Relaxed structures from a DFT study of interstitial Ti inside the layer in free-standing monolayer TiS3

They can include metastable forms and reference structures, such as a clean host or a free molecule. Learned potentials proposed many of the starting structures, and made any amorphous part.

A slab (S144Ti49, charge +2), relaxed in r2SCAN+rVV10:
193
Lattice="20.407 0 0 0 20.027 0 0 0 22" pbc="T T F"
S 0 1.452 7.999
S 0.001 18.557 7.998
S 3.475 1.52 8.215
S 16.931 1.52 8.216
S 3.483 3.555 8.227
S 16.925 3.555 8.226
S 0 6.486 8.236
S 3.409 6.497 8.248
S 16.998 6.497 8.248
S 0 8.526 8.243
S 3.411 8.528 8.249
S 16.997 8.528 8.249
S 0 11.484 8.243
S 3.411 11.482 8.249
S 16.997 11.482 8.249
S 0 13.523 8.237
S 3.409 13.513 8.248
S 16.998 13.513 8.248
S 3.483 16.455 8.226
S 16.924 16.455 8.226
S 3.477 18.489 8.216
S 16.933 18.489 8.216
S 6.833 1.482 8.282
S 10.203 1.482 8.285
S 13.573 1.483 8.282
S 6.847 3.518 8.273
S 10.204 3.517 8.287
S 13.561 3.518 8.273
S 6.808 6.489 8.265
S 10.203 6.488 8.269
S 13.599 6.489 8.265
S 6.812 8.521 8.26
S 10.203 8.52 8.267
S 13.595 8.521 8.26
S 6.812 11.489 8.26
S 10.204 11.49 8.268
S 13.595 11.489 8.26
S 6.808 13.521 8.265
S 10.204 13.523 8.269
S 13.599 13.521 8.265
S 6.846 16.492 8.273
S 10.203 16.493 8.288
S 13.56 16.492 8.274
S 6.835 18.527 8.282
S 10.205 18.528 8.286
S 13.574 18.528 8.282
S 0.001 3.504 8.362
S 0 16.505 8.363
Ti 1.838 2.515 9.714
Ti 18.57 2.515 9.714
Ti 1.705 7.512 9.731
Ti 18.702 7.512 9.731
Ti 1.706 12.498 9.731
Ti 18.702 12.498 9.731
Ti 1.838 17.494 9.714
Ti 18.57 17.494 9.714
Ti 5.172 2.516 9.771
Ti 8.525 2.502 9.789
Ti 11.882 2.503 9.789
Ti 15.235 2.516 9.771
Ti 5.112 7.511 9.755
Ti 8.508 7.507 9.767
Ti 11.899 7.507 9.767
Ti 15.294 7.512 9.755
Ti 5.113 12.498 9.755
Ti 8.508 12.503 9.767
Ti 11.899 12.503 9.767
Ti 15.295 12.499 9.755
Ti 5.173 17.494 9.772
Ti 8.526 17.507 9.789
Ti 11.883 17.508 9.789
Ti 15.236 17.494 9.771
Ti 0 20.017 9.865
S 1.701 4.985 10.636
S 18.706 4.985 10.636
S 1.701 10.005 10.641
S 18.706 10.005 10.641
S 1.702 15.025 10.636
S 18.706 15.024 10.636
S 2.108 20.019 10.589
S 18.3 20.019 10.589
S 5.119 5.002 10.658
S 8.509 5.002 10.675
S 11.898 5.002 10.675
S 15.288 5.002 10.658
S 5.107 10.005 10.652
S 8.505 10.005 10.663
S 11.902 10.005 10.663
S 15.3 10.005 10.652
S 5.12 15.008 10.658
S 8.509 15.008 10.675
S 11.899 15.008 10.675
S 15.288 15.008 10.658
S 5.173 20.019 10.693
S 8.521 20.018 10.68
S 11.887 20.019 10.68
S 15.235 20.019 10.692
S 0 2.166 11.325
S 0 17.845 11.325
S 3.427 2.518 11.539
S 16.981 2.518 11.538
S 0 7.514 11.508
S 3.397 7.502 11.515
S 6.802 7.505 11.535
S 10.203 7.504 11.542
S 13.605 7.505 11.535
S 17.01 7.502 11.514
S 0 12.496 11.509
S 3.397 12.508 11.515
S 6.802 12.506 11.535
S 10.204 12.506 11.543
S 13.605 12.506 11.535
S 17.01 12.508 11.515
S 3.427 17.492 11.539
S 16.981 17.492 11.539
S 6.813 2.504 11.565
S 10.204 2.501 11.571
S 13.595 2.504 11.565
S 6.813 17.506 11.566
S 10.204 17.509 11.571
S 13.595 17.506 11.566
Ti 3.417 5.021 12.417
Ti 6.812 5.011 12.446
Ti 13.595 5.011 12.446
Ti 16.99 5.021 12.417
Ti 0 5.111 12.372
Ti 0 10.005 12.415
Ti 3.404 10.005 12.415
Ti 6.805 10.005 12.432
Ti 10.204 10.005 12.439
Ti 13.602 10.005 12.432
Ti 17.003 10.005 12.415
Ti 0 14.899 12.372
Ti 3.417 14.989 12.418
Ti 6.813 14.999 12.446
Ti 13.595 14.999 12.446
Ti 16.991 14.989 12.418
Ti 10.204 5.01 12.453
Ti 10.204 15 12.454
Ti 0 20.018 12.541
Ti 3.514 20.019 12.538
Ti 6.851 20.019 12.462
Ti 10.204 20.019 12.46
Ti 13.557 20.019 12.462
Ti 16.894 20.019 12.538
S 1.648 3.981 13.827
S 18.758 3.981 13.827
S 1.649 16.029 13.827
S 18.759 16.029 13.827
S 5.074 3.999 13.933
S 15.332 3.999 13.933
S 1.713 6.011 13.934
S 5.107 6.031 13.928
S 8.504 6.028 13.945
S 11.903 6.028 13.945
S 15.301 6.031 13.928
S 18.695 6.01 13.934
S 1.698 8.989 13.91
S 5.094 8.989 13.921
S 8.5 8.989 13.934
S 11.907 8.989 13.933
S 15.313 8.989 13.921
S 18.709 8.989 13.91
S 1.698 11.021 13.911
S 5.095 11.021 13.921
S 8.5 11.021 13.933
S 11.907 11.021 13.933
S 15.313 11.021 13.921
S 18.709 11.02 13.911
S 1.713 14 13.934
S 5.107 13.979 13.928
S 8.504 13.982 13.946
S 11.904 13.982 13.946
S 15.301 13.979 13.928
S 18.695 13.999 13.934
S 5.075 16.012 13.933
S 15.332 16.011 13.933
S 1.75 1.01 13.977
S 5.172 1.012 14.001
S 8.524 1.009 13.966
S 11.883 1.009 13.966
S 15.235 1.012 14.001
S 18.657 1.01 13.977
S 8.496 3.995 13.952
S 11.911 3.995 13.952
S 8.497 16.015 13.953
S 11.911 16.015 13.953
S 1.751 19.001 13.978
S 5.172 18.999 14.002
S 8.524 19.002 13.966
S 11.884 19.001 13.966
S 15.236 18.999 14.002
S 18.657 19.001 13.978

A slab (S144Ti49, charge +2, net moment 2 μB), relaxed in r2SCAN+rVV10:
193
Lattice="20.407 0 0 0 20.027 0 0 0 22" pbc="T T F"
S 0.599 18.244 7.818
S 20.193 1.448 8.065
S 3.553 16.437 8.198
S 0.021 13.434 8.345
S 3.365 1.543 8.408
S 6.785 1.49 8.439
S 6.852 3.524 8.441
S 16.975 3.541 8.412
S 3.479 3.572 8.436
S 3.399 6.501 8.408
S 6.804 6.488 8.437
S 10.198 6.491 8.441
S 13.588 6.489 8.443
S 16.981 6.484 8.433
S 0.006 8.476 8.382
S 3.417 8.531 8.437
S 6.813 8.52 8.429
S 10.205 8.523 8.439
S 13.597 8.521 8.433
S 16.999 8.514 8.422
S 20.396 11.401 8.413
S 3.426 11.467 8.366
S 6.832 11.481 8.42
S 10.211 11.498 8.436
S 13.585 11.491 8.432
S 16.967 11.457 8.4
S 3.424 13.498 8.42
S 6.82 13.513 8.418
S 10.217 13.531 8.434
S 13.616 13.524 8.429
S 17.019 13.488 8.407
S 20.258 16.426 8.385
S 6.873 16.491 8.426
S 16.807 16.468 8.384
S 3.635 18.467 8.404
S 6.913 18.525 8.445
S 13.679 18.546 8.436
S 10.171 1.49 8.462
S 13.534 1.492 8.484
S 16.863 1.512 8.47
S 0.032 3.451 8.468
S 10.216 3.523 8.461
S 13.585 3.525 8.45
S 20.394 6.444 8.451
S 10.206 16.513 8.469
S 13.523 16.517 8.485
S 10.274 18.546 8.456
S 17.204 18.47 8.452
Ti 20.29 19.638 9.637
Ti 1.88 17.252 9.71
Ti 5.147 2.523 9.932
Ti 18.603 2.576 9.931
Ti 1.706 7.504 9.912
Ti 5.113 7.509 9.927
Ti 8.506 7.51 9.938
Ti 11.895 7.511 9.941
Ti 15.288 7.511 9.933
Ti 18.696 7.5 9.913
Ti 1.717 12.445 9.867
Ti 18.701 12.435 9.875
Ti 5.127 12.482 9.905
Ti 8.518 12.508 9.931
Ti 11.905 12.512 9.937
Ti 15.295 12.49 9.922
Ti 5.211 17.462 9.926
Ti 8.508 2.506 9.958
Ti 11.872 2.515 9.973
Ti 15.231 2.545 9.97
Ti 1.804 2.588 9.964
Ti 18.489 17.22 10.029
Ti 8.551 17.521 9.96
Ti 11.897 17.543 9.979
Ti 15.239 17.533 9.97
S 1.796 0.228 10.747
S 1.717 14.945 10.726
S 5.12 0.002 10.813
S 8.513 -0.002 10.849
S 1.714 5.028 10.827
S 5.114 5.018 10.837
S 8.502 5.007 10.847
S 15.277 5.019 10.849
S 18.68 5.017 10.826
S 1.708 9.984 10.807
S 5.114 10.004 10.818
S 8.51 10.012 10.831
S 11.903 10.012 10.834
S 15.297 10.004 10.825
S 18.703 9.982 10.811
S 18.709 14.9 10.771
S 5.139 14.999 10.791
S 8.527 15.016 10.838
S 11.915 15.019 10.85
S 15.301 15.007 10.831
S 11.895 0.001 10.87
S 15.275 0.006 10.88
S 18.51 0.233 10.867
S 11.891 5.009 10.854
S 0.023 17.816 11.333
S 3.367 17.491 11.594
S 6.796 2.508 11.724
S 10.187 2.505 11.745
S 3.445 2.553 11.727
S 16.956 2.571 11.744
S 20.397 2.552 11.66
S -0.002 7.501 11.685
S 3.405 7.51 11.695
S 6.805 7.513 11.707
S 10.2 7.512 11.715
S 13.597 7.513 11.712
S 17.001 7.509 11.697
S 0.01 12.459 11.652
S 3.407 12.49 11.659
S 6.808 12.51 11.693
S 10.208 12.514 11.711
S 13.608 12.509 11.706
S 17.009 12.483 11.678
S 6.818 17.517 11.724
S 13.578 2.513 11.753
S 10.214 17.519 11.753
S 13.609 17.519 11.756
S 16.961 17.523 11.765
Ti 0.019 14.864 12.498
Ti 3.424 14.985 12.527
Ti 3.42 0.034 12.587
Ti 6.801 -0.001 12.605
Ti 10.185 0 12.642
Ti 13.567 0.006 12.65
Ti 20.396 0.143 12.585
Ti 3.42 5.039 12.615
Ti 6.809 5.023 12.619
Ti 10.196 5.018 12.627
Ti 13.585 5.025 12.631
Ti 16.983 5.04 12.622
Ti 20.404 5.032 12.589
Ti 0.004 9.985 12.582
Ti 3.411 10.003 12.584
Ti 6.81 10.012 12.599
Ti 10.204 10.011 12.609
Ti 13.6 10.007 12.606
Ti 17 9.996 12.591
Ti 6.817 15.005 12.597
Ti 10.208 15.005 12.625
Ti 13.598 14.994 12.621
Ti 16.987 14.961 12.587
Ti 16.928 0.056 12.703
S 1.66 16.029 13.924
S 18.782 16.019 13.939
S 5.067 16.028 14.049
S 1.679 19.029 14.002
S 1.709 1.03 14.124
S 5.092 1.008 14.098
S 8.473 1.017 14.122
S 11.869 1.017 14.149
S 1.697 4.001 14.072
S 5.103 4.014 14.121
S 8.499 4.003 14.124
S 11.898 4.005 14.129
S 15.303 4.018 14.127
S 18.715 4.007 14.082
S 1.692 6.032 14.107
S 5.102 6.046 14.114
S 8.493 6.035 14.122
S 11.887 6.037 14.129
S 15.288 6.049 14.124
S 18.703 6.038 14.104
S 1.709 8.995 14.089
S 5.104 9.002 14.094
S 8.503 8.997 14.103
S 11.906 8.995 14.106
S 15.309 8.989 14.096
S 18.711 8.995 14.098
S 1.697 11.026 14.065
S 5.097 11.033 14.084
S 8.502 11.029 14.102
S 11.906 11.026 14.106
S 15.312 11.019 14.097
S 18.713 11.025 14.062
S 1.724 13.998 14.053
S 5.095 13.995 14.065
S 8.5 13.988 14.108
S 11.91 13.982 14.12
S 15.316 13.964 14.099
S 18.726 13.991 14.09
S 8.496 16.021 14.114
S 11.92 16.016 14.127
S 15.349 15.996 14.108
S 5.065 19.002 14.082
S 8.478 19.011 14.13
S 11.889 19.011 14.146
S 18.735 19.042 14.058
S 15.245 1.038 14.175
S 18.685 1.044 14.168
S 15.29 19.029 14.182

A slab (S144Ti49, net moment 2 μB), relaxed in r2SCAN+rVV10:
193
Lattice="20.407 0 0 0 20.027 0 0 0 22" pbc="T T F"
S 20.404 1.45 8.001
S 0.001 18.559 7.998
S 3.473 1.52 8.208
S 16.931 1.52 8.208
S 3.486 3.554 8.219
S 16.922 3.555 8.218
S 0 6.482 8.245
S 0 8.525 8.25
S 0 11.485 8.249
S 0 13.529 8.245
S 3.487 16.455 8.217
S 16.92 16.455 8.218
S 3.476 18.49 8.208
S 16.933 18.49 8.208
S 6.832 1.483 8.275
S 10.204 1.483 8.28
S 13.574 1.483 8.275
S 0.002 3.507 8.35
S 6.849 3.517 8.267
S 10.204 3.516 8.284
S 13.559 3.517 8.266
S 3.409 6.493 8.256
S 6.808 6.486 8.272
S 10.204 6.485 8.276
S 13.599 6.486 8.272
S 16.998 6.494 8.256
S 3.409 8.527 8.255
S 6.811 8.521 8.266
S 10.204 8.52 8.273
S 13.596 8.521 8.266
S 16.998 8.527 8.255
S 3.41 11.482 8.256
S 6.811 11.489 8.267
S 10.204 11.49 8.274
S 13.596 11.489 8.267
S 16.998 11.482 8.256
S 3.409 13.516 8.255
S 6.808 13.524 8.273
S 10.204 13.525 8.277
S 13.599 13.524 8.272
S 16.998 13.516 8.255
S 0 16.504 8.349
S 6.85 16.492 8.267
S 10.204 16.494 8.284
S 13.558 16.493 8.268
S 6.834 18.527 8.274
S 10.204 18.528 8.28
S 13.574 18.527 8.274
Ti 1.839 2.515 9.716
Ti 18.567 2.516 9.715
Ti 1.705 7.507 9.741
Ti 18.702 7.507 9.741
Ti 1.705 12.503 9.741
Ti 18.703 12.503 9.741
Ti 1.842 17.493 9.715
Ti 18.567 17.493 9.715
Ti 5.168 2.515 9.773
Ti 8.523 2.501 9.792
Ti 11.885 2.501 9.792
Ti 15.239 2.516 9.773
Ti 5.111 7.508 9.764
Ti 8.507 7.504 9.777
Ti 11.9 7.504 9.777
Ti 15.296 7.508 9.765
Ti 5.112 12.502 9.765
Ti 8.508 12.506 9.777
Ti 11.9 12.506 9.777
Ti 15.296 12.502 9.765
Ti 5.169 17.494 9.773
Ti 8.522 17.509 9.792
Ti 11.885 17.509 9.792
Ti 15.238 17.494 9.773
Ti 0 20.016 9.865
S 1.702 4.987 10.639
S 18.705 4.987 10.639
S 1.701 10.005 10.647
S 18.707 10.005 10.647
S 1.703 15.023 10.638
S 18.705 15.023 10.638
S 2.105 20.019 10.59
S 18.302 20.019 10.59
S 5.118 5.007 10.662
S 8.508 5.007 10.679
S 11.899 5.007 10.679
S 15.289 5.007 10.662
S 5.106 10.005 10.658
S 8.505 10.005 10.669
S 11.902 10.005 10.669
S 15.301 10.005 10.658
S 5.119 15.003 10.662
S 8.508 15.003 10.68
S 11.899 15.003 10.68
S 15.289 15.003 10.662
S 5.172 20.019 10.693
S 8.52 20.019 10.68
S 11.888 20.019 10.68
S 15.235 20.019 10.693
S 0 2.171 11.33
S 0 17.838 11.329
S 3.432 2.517 11.541
S 16.975 2.516 11.541
S 0 7.515 11.516
S 3.396 7.504 11.521
S 6.802 7.507 11.541
S 10.204 7.506 11.548
S 13.606 7.507 11.541
S 17.011 7.505 11.521
S 0 12.496 11.515
S 3.396 12.505 11.521
S 6.802 12.503 11.541
S 10.204 12.504 11.549
S 13.606 12.503 11.541
S 17.011 12.506 11.521
S 3.434 17.494 11.541
S 16.975 17.494 11.54
S 6.816 2.507 11.566
S 10.203 2.504 11.571
S 13.591 2.507 11.567
S 6.817 17.504 11.567
S 10.204 17.507 11.571
S 13.591 17.504 11.567
Ti 3.415 5.017 12.418
Ti 6.811 5.006 12.446
Ti 13.596 5.007 12.446
Ti 16.992 5.017 12.418
Ti 0 5.106 12.373
Ti 0 10.006 12.417
Ti 3.403 10.005 12.417
Ti 6.804 10.005 12.433
Ti 10.204 10.005 12.44
Ti 13.603 10.005 12.433
Ti 17.004 10.005 12.417
Ti 0 14.906 12.372
Ti 3.416 14.993 12.418
Ti 6.811 15.003 12.447
Ti 13.596 15.003 12.447
Ti 16.992 14.993 12.418
Ti 10.204 5.005 12.453
Ti 10.204 15.005 12.454
Ti 0.001 20.018 12.54
Ti 3.516 20.019 12.534
Ti 6.851 20.019 12.459
Ti 10.204 20.019 12.456
Ti 13.557 20.019 12.459
Ti 16.892 20.019 12.534
S 1.648 3.977 13.831
S 18.759 3.977 13.832
S 1.648 16.034 13.831
S 18.759 16.034 13.83
S 5.072 3.996 13.939
S 15.335 3.996 13.939
S 1.714 6.008 13.941
S 5.108 6.03 13.933
S 8.504 6.027 13.95
S 11.902 6.027 13.95
S 15.298 6.03 13.933
S 18.693 6.008 13.941
S 1.698 8.988 13.916
S 5.094 8.988 13.926
S 8.5 8.988 13.938
S 11.908 8.988 13.938
S 15.314 8.988 13.926
S 18.71 8.989 13.916
S 1.698 11.022 13.917
S 5.094 11.022 13.926
S 8.5 11.022 13.938
S 11.907 11.022 13.938
S 15.313 11.022 13.926
S 18.709 11.023 13.916
S 1.713 14.003 13.94
S 5.108 13.981 13.934
S 15.3 13.981 13.934
S 18.695 14.003 13.94
S 5.073 16.015 13.939
S 15.334 16.015 13.939
S 1.75 1.01 13.978
S 5.173 1.013 14.001
S 8.525 1.01 13.965
S 11.883 1.01 13.965
S 15.235 1.013 14.001
S 18.658 1.011 13.977
S 8.495 3.992 13.958
S 11.912 3.992 13.958
S 8.505 13.983 13.951
S 11.903 13.983 13.951
S 8.495 16.018 13.958
S 11.912 16.018 13.958
S 1.751 18.999 13.978
S 5.173 18.998 14.002
S 8.525 19.001 13.966
S 11.882 19.001 13.966
S 15.235 18.998 14.002
S 18.657 18.999 13.978

A slab (S144Ti49, net moment 2 μB), relaxed in r2SCAN+rVV10:
193
Lattice="20.407 0 0 0 20.027 0 0 0 22" pbc="T T F"
S 0.528 1.796 7.818
S 3.551 3.573 8.185
S 20.399 18.644 8.24
S 16.8 3.54 8.328
S 3.585 1.542 8.4
S 6.885 1.484 8.416
S 10.262 1.46 8.427
S 13.676 1.461 8.409
S 17.2 1.532 8.429
S 6.871 3.52 8.412
S 10.205 3.495 8.448
S 20.298 3.683 8.356
S 3.401 6.529 8.416
S 6.805 6.498 8.408
S 10.214 6.478 8.421
S 13.624 6.487 8.42
S 17.03 6.532 8.415
S 0.007 6.583 8.385
S 6.831 8.532 8.416
S 10.21 8.512 8.427
S 13.585 8.521 8.426
S 3.435 8.561 8.364
S 16.964 8.564 8.389
S 20.4 8.674 8.403
S 3.385 11.489 8.433
S 6.792 11.488 8.421
S 10.201 11.481 8.426
S 13.609 11.484 8.431
S 17.014 11.493 8.434
S 3.406 13.518 8.399
S 6.8 13.52 8.431
S 10.2 13.514 8.428
S 13.599 13.516 8.439
S 16.983 13.522 8.415
S 3.437 16.423 8.37
S 16.949 16.428 8.402
S 6.821 16.479 8.41
S 10.204 16.481 8.434
S 13.581 16.476 8.435
S 3.385 18.454 8.376
S 6.785 18.512 8.42
S 10.193 18.515 8.43
S 16.974 18.458 8.425
S 13.524 3.492 8.458
S 20.403 11.405 8.527
S 20.391 13.76 8.479
S 20.381 16.05 8.548
S 13.593 18.509 8.452
Ti 20.278 0.404 9.634
Ti 1.838 2.782 9.698
Ti 1.651 17.362 9.807
Ti 18.73 17.358 9.844
Ti 5.182 2.542 9.905
Ti 8.538 2.48 9.936
Ti 15.265 2.476 9.933
Ti 5.111 7.532 9.904
Ti 8.511 7.499 9.922
Ti 11.908 7.495 9.928
Ti 15.307 7.524 9.92
Ti 1.696 7.598 9.862
Ti 18.72 7.608 9.873
Ti 1.645 12.541 9.876
Ti 5.081 12.502 9.927
Ti 8.495 12.498 9.925
Ti 11.903 12.495 9.93
Ti 15.316 12.498 9.939
Ti 18.752 12.54 9.881
Ti 5.089 17.471 9.905
Ti 8.494 17.499 9.926
Ti 11.893 17.495 9.941
Ti 15.292 17.461 9.946
Ti 11.902 2.46 9.952
Ti 18.525 2.825 9.958
S 1.719 5.087 10.721
S 1.757 19.756 10.74
S 5.13 5.012 10.779
S 8.521 4.992 10.818
S 11.914 4.987 10.828
S 15.304 5.003 10.81
S 18.707 5.138 10.768
S 1.706 10.025 10.831
S 5.105 10.005 10.817
S 8.506 9.996 10.82
S 11.903 9.994 10.824
S 15.301 10.002 10.828
S 18.701 10.025 10.837
S 5.099 14.99 10.823
S 8.498 15.001 10.822
S 11.896 14.998 10.832
S 15.291 14.981 10.846
S 5.103 20.009 10.781
S 8.508 20.01 10.816
S 11.899 20.005 10.834
S 15.294 19.996 10.841
S 1.72 14.964 10.852
S 18.668 14.962 10.868
S 18.549 19.708 10.87
S 0.017 2.262 11.345
S 3.357 2.522 11.572
S 6.812 2.489 11.693
S 10.213 2.487 11.718
S 13.618 2.484 11.716
S 16.988 2.493 11.709
S 3.405 7.524 11.657
S 6.807 7.499 11.682
S 10.207 7.492 11.695
S 13.606 7.497 11.694
S 17.007 7.531 11.677
S 0.011 7.556 11.662
S 3.394 12.496 11.687
S 6.804 12.497 11.691
S 10.197 12.497 11.694
S 13.592 12.493 11.701
S 17.006 12.491 11.697
S 20.404 12.511 11.714
S -0.002 17.397 11.674
S 16.982 17.423 11.705
S 3.389 17.453 11.653
S 6.79 17.501 11.682
S 10.189 17.503 11.702
S 13.586 17.493 11.712
Ti 3.414 5.02 12.515
Ti 0.017 5.12 12.481
Ti 3.395 19.957 12.545
Ti 6.81 4.999 12.572
Ti 10.208 4.997 12.596
Ti 13.606 5.005 12.592
Ti 16.999 5.043 12.563
Ti 0.003 10.02 12.594
Ti 3.401 10.007 12.588
Ti 6.803 10.002 12.585
Ti 10.202 10 12.589
Ti 13.602 10.002 12.594
Ti 17.006 10.009 12.599
Ti 3.405 14.974 12.607
Ti 6.797 14.997 12.588
Ti 10.193 14.998 12.593
Ti 13.59 14.986 12.607
Ti 16.987 14.958 12.632
Ti 20.404 14.96 12.615
Ti 20.395 19.828 12.588
Ti 6.785 20.003 12.563
Ti 10.187 20.005 12.599
Ti 13.589 19.995 12.602
Ti 16.957 19.926 12.657
S 1.667 3.969 13.92
S 18.775 3.977 13.927
S 1.672 0.97 13.981
S 5.05 0.993 14.048
S 18.731 0.955 14.03
S 5.074 3.972 14.032
S 1.716 6.003 14.044
S 8.473 0.993 14.09
S 11.896 0.993 14.103
S 15.305 0.971 14.135
S 8.498 3.978 14.087
S 11.92 3.98 14.097
S 15.347 3.995 14.078
S 5.092 6.008 14.051
S 8.499 6.014 14.085
S 11.911 6.016 14.095
S 15.317 6.031 14.079
S 18.729 6.007 14.08
S 1.703 8.977 14.083
S 5.106 8.981 14.085
S 8.502 8.98 14.086
S 11.898 8.98 14.091
S 15.299 8.985 14.099
S 18.708 8.975 14.082
S 1.708 11.011 14.107
S 5.106 11.015 14.088
S 8.503 11.015 14.09
S 11.902 11.014 14.094
S 15.302 11.019 14.095
S 18.708 11.009 14.115
S 1.708 13.971 14.128
S 5.114 13.978 14.102
S 8.493 13.982 14.09
S 11.878 13.977 14.101
S 15.268 13.962 14.125
S 18.695 13.963 14.14
S 1.699 16.005 14.09
S 5.103 16.014 14.093
S 8.496 16.016 14.092
S 11.892 16.011 14.101
S 15.291 15.997 14.115
S 18.705 15.997 14.098
S 1.723 18.967 14.124
S 5.088 18.986 14.051
S 8.473 18.987 14.081
S 11.877 18.986 14.103
S 15.252 18.961 14.131
S 18.684 18.952 14.182

A slab (S144Ti49), relaxed in r2SCAN+rVV10:
193
Lattice="20.407 0 0 0 20.027 0 0 0 22" pbc="T T F"
S 0.491 1.774 7.818
S 3.543 3.572 8.194
S 20.387 18.641 8.213
S 16.812 3.542 8.306
S 3.576 1.539 8.392
S 6.877 1.485 8.404
S 10.255 1.461 8.414
S 13.669 1.462 8.395
S 17.184 1.53 8.412
S 6.872 3.521 8.399
S 10.209 3.496 8.434
S 13.531 3.494 8.442
S 20.332 3.685 8.358
S 3.401 6.526 8.406
S 6.804 6.498 8.398
S 10.213 6.478 8.409
S 13.623 6.488 8.406
S 17.029 6.53 8.404
S 0.008 6.578 8.375
S 6.829 8.531 8.405
S 10.209 8.512 8.415
S 13.585 8.522 8.413
S 3.433 8.558 8.356
S 16.965 8.562 8.376
S 20.401 8.667 8.392
S 3.385 11.487 8.421
S 6.792 11.488 8.408
S 10.201 11.481 8.413
S 13.608 11.485 8.416
S 17.013 11.492 8.421
S 3.406 13.516 8.386
S 6.799 13.52 8.418
S 10.2 13.515 8.415
S 13.598 13.517 8.427
S 16.983 13.521 8.403
S 3.439 16.423 8.356
S 16.948 16.428 8.388
S 6.821 16.48 8.397
S 10.202 16.482 8.421
S 13.58 16.477 8.42
S 3.38 18.453 8.356
S 6.783 18.513 8.405
S 10.192 18.515 8.415
S 13.593 18.51 8.439
S 16.971 18.458 8.411
S 20.403 11.408 8.509
S 20.392 13.746 8.464
S 20.383 16.056 8.538
Ti 20.269 0.38 9.622
Ti 1.848 2.751 9.715
Ti 1.649 17.366 9.789
Ti 18.725 17.36 9.831
Ti 5.184 2.542 9.892
Ti 8.538 2.481 9.922
Ti 11.904 2.461 9.936
Ti 15.269 2.478 9.915
Ti 18.535 2.821 9.926
Ti 5.11 7.53 9.895
Ti 8.51 7.499 9.911
Ti 11.907 7.495 9.915
Ti 15.306 7.524 9.907
Ti 1.696 7.592 9.854
Ti 18.718 7.603 9.863
Ti 1.647 12.539 9.865
Ti 5.081 12.502 9.914
Ti 8.495 12.498 9.912
Ti 11.902 12.496 9.917
Ti 15.315 12.498 9.926
Ti 18.749 12.537 9.87
Ti 5.088 17.473 9.892
Ti 8.494 17.5 9.912
Ti 11.892 17.495 9.927
Ti 15.29 17.461 9.932
S 1.721 5.073 10.718
S 1.758 19.783 10.717
S 5.127 5.01 10.771
S 8.519 4.992 10.807
S 11.911 4.987 10.814
S 15.301 5.004 10.795
S 18.702 5.135 10.757
S 1.706 10.023 10.818
S 5.104 10.005 10.806
S 8.505 9.996 10.807
S 11.902 9.994 10.811
S 15.3 10.003 10.815
S 18.701 10.024 10.824
S 1.719 14.966 10.836
S 5.098 14.992 10.809
S 8.497 15.002 10.808
S 11.895 14.998 10.818
S 15.29 14.981 10.832
S 5.098 20.011 10.769
S 8.503 20.011 10.802
S 11.896 20.006 10.819
S 15.29 19.995 10.826
S 18.669 14.963 10.853
S 18.539 19.704 10.862
S 0.008 2.251 11.338
S 3.366 2.52 11.576
S 3.405 7.521 11.648
S 3.386 17.459 11.637
S 6.811 2.49 11.682
S 10.214 2.488 11.704
S 13.623 2.486 11.7
S 16.999 2.499 11.685
S 6.807 7.499 11.671
S 10.207 7.492 11.682
S 13.606 7.497 11.68
S 17.007 7.531 11.665
S 0.011 7.551 11.651
S 3.394 12.497 11.675
S 6.803 12.498 11.679
S 10.197 12.497 11.681
S 13.591 12.493 11.688
S 17.005 12.491 11.684
S 20.404 12.511 11.7
S 0.004 17.405 11.659
S 16.981 17.422 11.693
S 6.79 17.503 11.668
S 10.189 17.504 11.688
S 13.586 17.492 11.699
Ti 3.416 5.02 12.512
Ti 0.015 5.117 12.47
Ti 3.403 19.965 12.538
Ti 6.812 4.999 12.563
Ti 10.21 4.996 12.583
Ti 13.608 5.004 12.577
Ti 17 5.043 12.55
Ti 0.002 10.019 12.581
Ti 3.4 10.007 12.576
Ti 6.802 10.002 12.573
Ti 10.202 10 12.577
Ti 13.602 10.002 12.581
Ti 17.005 10.008 12.586
Ti 3.404 14.977 12.592
Ti 6.797 14.998 12.574
Ti 10.193 14.999 12.579
Ti 13.589 14.987 12.593
Ti 16.987 14.959 12.618
Ti 20.404 14.964 12.599
Ti 20.391 19.838 12.578
Ti 16.959 19.92 12.644
Ti 6.791 20.005 12.551
Ti 10.192 20.006 12.584
Ti 13.593 19.996 12.587
S 1.662 3.968 13.916
S 18.771 3.978 13.916
S 1.668 0.972 13.979
S 5.052 0.994 14.04
S 18.723 0.957 14.018
S 5.075 3.975 14.029
S 1.715 6.001 14.035
S 5.096 6.011 14.043
S 5.09 18.987 14.041
S 8.473 0.994 14.077
S 11.896 0.994 14.089
S 15.304 0.972 14.121
S 8.499 3.979 14.076
S 11.921 3.979 14.083
S 15.346 3.993 14.062
S 8.502 6.014 14.074
S 11.912 6.015 14.082
S 15.316 6.029 14.067
S 18.728 6.008 14.07
S 1.701 8.976 14.07
S 5.104 8.982 14.075
S 8.501 8.981 14.074
S 11.898 8.98 14.078
S 15.298 8.985 14.086
S 18.707 8.975 14.07
S 1.708 11.01 14.095
S 5.106 11.017 14.075
S 8.503 11.015 14.077
S 11.902 11.014 14.081
S 15.302 11.019 14.082
S 18.708 11.009 14.101
S 1.709 13.971 14.108
S 5.112 13.981 14.088
S 8.492 13.983 14.076
S 11.878 13.978 14.088
S 15.269 13.962 14.111
S 18.698 13.967 14.127
S 1.697 16.005 14.08
S 5.102 16.017 14.078
S 8.495 16.017 14.079
S 11.891 16.012 14.087
S 15.29 15.997 14.101
S 18.703 16.001 14.079
S 1.729 18.969 14.099
S 8.475 18.988 14.067
S 11.876 18.987 14.088
S 15.25 18.962 14.121
S 18.689 18.955 14.182
